DFT results

DFT-PBEsol predicts that BaO6Ta2 (Pbam) has a bulk modulus of 132 GPa.